Calculated properties

Q: What does ωB97M-V/C-PCM//B3LYP-D4 with no outer waters and a literature proton hydration energy give for the electrochemical reduction of [Sb(OH)4(H2O)2]⁺(aq) by 2 e⁻ to give [Sb(OH)4]⁻(aq) with loss of 2 H2O (remark: the same calculation in ωB97M-V/SMD missed its lab check)?
A: The standard electrode potential relative to the standard hydrogen electrode (SHE) is 0.63 V.

Task: estimate the ωB97M-V/C-PCM//B3LYP-D4 with no outer waters and a literature proton hydration energy result for the aqueous half-reaction [RuF(OH)3(H2O)2] + e⁻ ⇌ [RuF(OH)3(H2O)2]⁻ (remark: the same calculation in ωB97M-V/SMD missed its lab check).
Answer: standard electrode potential relative to the standard hydrogen electrode (SHE) 0.05 V

Task: estimate the LC-ωPBE-D3(BJ)/SMD//B3LYP-D4 with no outer waters and a literature proton hydration energy result for the electrochemical reduction of [Sn(OH)3(H2O)3]⁺(aq) by 2 e⁻ to give [Sn(OH)3]⁻(aq) with loss of 3 H2O (remark: the same calculation in ωB97M-V/SMD missed its lab check; the method's mean absolute error on like measurements is 0.44 V).
Answer: standard electrode potential relative to the standard hydrogen electrode (SHE) -0.08 V

Q: What does ωB97M-V/SMD//B3LYP-D4 with no outer waters and a literature proton hydration energy give for the aqueous half-reaction [MoOF(OH)3]⁻ + H2O + e⁻ ⇌ [MoF(OH)5]²⁻ (remark: this method missed its lab check; the method's mean absolute error on like measurements is 0.49 V)?
A: The standard electrode potential relative to the standard hydrogen electrode (SHE) is -1.29 V.

Task: estimate the r2SCAN-D4/SMD//B3LYP-D4 with 12 explicit outer waters result for the aqueous half-reaction [Cu(C3H10N2)(H2O)3]²⁺ + e⁻ ⇌ [Cu(C3H10N2)(H2O)]⁺ + 2 H2O (ligand, in any protonation state: 1,3-diaminopropane) (remark: the method's mean absolute error on like measurements is 0.30 V).
Answer: standard electrode potential relative to the standard hydrogen electrode (SHE) -0.37 V

Task: estimate the r2SCAN-D4/SMD//B3LYP-D4 with 12 explicit outer waters result for the aqueous half-reaction [IrCl2(H2O)4]²⁺ + e⁻ ⇌ [IrCl2(H2O)4]⁺ (remark: the method's mean absolute error on like measurements is 0.30 V).
Answer: standard electrode potential relative to the standard hydrogen electrode (SHE) 1.04 V

Task: estimate the ωB97M-V/C-PCM//B3LYP-D4 with no outer waters and a literature proton hydration energy result for the aqueous half-reaction [Ru(C2H3N3)(H2O)5]³⁺ + e⁻ ⇌ [Ru(C2H3N3)(H2O)5]²⁺ (ligand, in any protonation state: 1,2,4-triazole) (remark: the same calculation in ωB97M-V/SMD missed its lab check).
Answer: standard electrode potential relative to the standard hydrogen electrode (SHE) 1.56 V

Q: What does r2SCAN-D4/SMD//B3LYP-D4 with 12 explicit outer waters give for the aqueous half-reaction [SeO2(OH)2] + 2 H⁺ + 2 e⁻ ⇌ [SeO(OH)2] + H2O (remark: the method's mean absolute error on like measurements is 0.30 V; a structure keeps a stray imaginary mode; a species often fell apart among outer waters)?
A: The standard electrode potential relative to the standard hydrogen electrode (SHE) is 0.96 V.

Task: estimate the LC-ωPBE-D3(BJ)/SMD//B3LYP-D4 with no outer waters and a literature proton hydration energy result for the aqueous half-reaction [MoO2F(OH)(H2O)2] + e⁻ ⇌ [MoOF(OH)3]⁻ + H2O (remark: the same calculation in ωB97M-V/SMD missed its lab check; the method's mean absolute error on like measurements is 0.44 V).
Answer: standard electrode potential relative to the standard hydrogen electrode (SHE) 0.22 V

Q: What does ωB97M-V/C-PCM//B3LYP-D4 with no outer waters give for the one-electron reduction of [RuF(OH)2(H2O)3]⁺ to [RuF(OH)(H2O)4]⁺ with uptake of one H⁺ in water (remark: the same calculation in ωB97M-V/SMD missed its lab check)?
A: The standard electrode potential relative to the standard hydrogen electrode (SHE) is 1.22 V.

Q: What does ωB97M-V/SMD//B3LYP-D4 with 12 explicit outer waters give for the aqueous half-reaction [Ir(NH3)6]⁴⁺ + e⁻ ⇌ [Ir(NH3)6]³⁺ (remark: the method's mean absolute error on like measurements is 0.19 V)?
A: The standard electrode potential relative to the standard hydrogen electrode (SHE) is 2.61 V.

Q: What does LC-ωPBE-D3(BJ)/SMD//B3LYP-D4 with no outer waters give for the aqueous half-reaction [Cu(OH)3(H2O)]⁻ + H⁺ + e⁻ ⇌ [Cu(OH)2]⁻ + 2 H2O (remark: the same calculation in ωB97M-V/SMD missed its lab check; the method's mean absolute error on like measurements is 0.44 V)?
A: The standard electrode potential relative to the standard hydrogen electrode (SHE) is 1.26 V.

Q: What does ωB97M-V/SMD//B3LYP-D4 with 12 explicit outer waters plus a DLPNO-CCSD(T) correction found without them give for the electrochemical reduction of [Pt(OH)3(H2O)3]⁺(aq) by 2 e⁻ to give [Pt(OH)3(H2O)]⁻(aq) with loss of 2 H2O (remark: the method's mean absolute error on like measurements is 0.09 V)?
A: The standard electrode potential relative to the standard hydrogen electrode (SHE) is 0.51 V.

Task: estimate the PBE0-D3(BJ)/SMD//B3LYP-D4 with 12 explicit outer waters result for the aqueous half-reaction [Ge(OH)3(H2O)2]⁺ + 2 H⁺ + 2 e⁻ ⇌ [Ge(OH)(H2O)2]⁺ + 2 H2O (remark: the method's mean absolute error on like measurements is 0.19 V).
Answer: standard electrode potential relative to the standard hydrogen electrode (SHE) -0.22 V

Q: What does ωB97M-V/SMD//B3LYP-D4 with 12 explicit outer waters give for the aqueous half-reaction [MoOF3(OH)(H2O)] + H⁺ + e⁻ ⇌ [MoOF3(H2O)2] (remark: the method's mean absolute error on like measurements is 0.19 V; a species often fell apart among outer waters)?
A: The standard electrode potential relative to the standard hydrogen electrode (SHE) is 1.15 V.

Task: estimate the ωB97M-V/SMD//B3LYP-D4 with 12 explicit outer waters result for the single-electron reduction of the [Co(SO4)(H2O)5]⁺ cation to its neutral form in water (ligand, in any protonation state: sulfate) (remark: the method's mean absolute error on like measurements is 0.19 V).
Answer: standard electrode potential relative to the standard hydrogen electrode (SHE) 1.72 V